First-principles data

compound & case & method & minimum adsorbate–surface Al–Ir distance [Å] & shortest adsorbate-surface Al-Al bond length [Å] & minimum adsorbate–surface N–Al distance [Å] & largest C-C bond length inside the adsorbate [Å] & longest Al-O bond length in the adsorbate [Å] & length of the C–O bond in the adsorbed state [Å] \\
\hline
Al(N(CH3)2)(acac) adsorbed on Al/Ir-terminated IrAl(110) & acac: acetylacetonate & rev-vdW-DF2 & 2.41 & 2.85 & 2.07 & 1.49 & 1.84 & 1.30 \\